Simulation summary

crystal, space group, theory, result
La8Ir3AsTe4, R-3m, r2SCAN+rVV10, ⟨V_Bader⟩(La) 23.0 Å³; ⟨V_Bader⟩(Ir) 34.2 Å³; ⟨V_Bader⟩(As) 34.2 Å³; ⟨V_Bader⟩(Te) 42.0 Å³
BaAgAmSe3, Cmcm, r2SCAN+rVV10, ⟨V_Bader⟩(Ag) 20.3 Å³; ⟨V_Bader⟩(Ba) 27.1 Å³; ⟨V_Bader⟩(Am) 20.8 Å³; ⟨V_Bader⟩(Se) 31.9 Å³
Hf4Bi3Te, Pmmn, r2SCAN+rVV10, ⟨V_Bader⟩(Hf) 18.1 Å³; ⟨V_Bader⟩(Bi) 33.5 Å³; ⟨V_Bader⟩(Te) 32.8 Å³
Rb2XeF8, Imm2, DFT (r2SCAN), ⟨V_Bader⟩(Rb) 26.6 Å³; ⟨V_Bader⟩(Xe) 10.6 Å³; ⟨V_Bader⟩(F) 15.4 Å³
Ba2ZrOSe3, Immm, r2SCAN+rVV10, ⟨V_Bader⟩(Ba) 26.8 Å³; ⟨V_Bader⟩(Zr) 12.2 Å³; ⟨V_Bader⟩(O) 16.4 Å³; ⟨V_Bader⟩(Se) 34.7 Å³
YRh4CuSn2, R-3m, DFT (r2SCAN), ⟨V_Bader⟩(Y) 13.2 Å³; ⟨V_Bader⟩(Rh) 18.3 Å³; ⟨V_Bader⟩(Cu) 11.5 Å³; ⟨V_Bader⟩(Sn) 16.6 Å³
Rb2KScF6, I4/m, DFT (r2SCAN), ⟨V_Bader⟩(Rb) 26.8 Å³; ⟨V_Bader⟩(K) 18.2 Å³; ⟨V_Bader⟩(Sc) 8.0 Å³; ⟨V_Bader⟩(F) 16.9 Å³
Sc12Ni6Cu, Im-3, DFT (r2SCAN), ⟨V_Bader⟩(Sc) 14.1 Å³; ⟨V_Bader⟩(Ni) 23.9 Å³; ⟨V_Bader⟩(Cu) 35.0 Å³
Y3Ni4, Cmcm, DFT (r2SCAN), ⟨V_Bader⟩(Y) 16.3 Å³; ⟨V_Bader⟩(Ni) 19.5 Å³
SrLa5In4, P4/mmm, DFT (r2SCAN), ⟨V_Bader⟩(Sr) 33.8 Å³; ⟨V_Bader⟩(La) 33.2 Å³; ⟨V_Bader⟩(In) 36.9 Å³
SbI5Cl6, P-1, r2SCAN+rVV10, ⟨V_Bader⟩(Sb) 12.4 Å³; ⟨V_Bader⟩(I) 42.3 Å³; ⟨V_Bader⟩(Cl) 31.7 Å³
Hf3Zr2TaN6, C2/m, DFT (r2SCAN), ⟨V_Bader⟩(Hf) 10.7 Å³; ⟨V_Bader⟩(Zr) 11.4 Å³; ⟨V_Bader⟩(Ta) 12.6 Å³; ⟨V_Bader⟩(N) 11.9 Å³